Computed values

TiP₂Se₃S₃ (#2); r2SCAN meta-GGA; formation energy: -0.60 eV per atom